{"compound": "Ga3Sb2As", "space_group": "P-1", "method": "HSE", "enthalpy of mixing ΔH_mix from the R-3m end members GaSb and GaAs [meV per atom]": 9.351}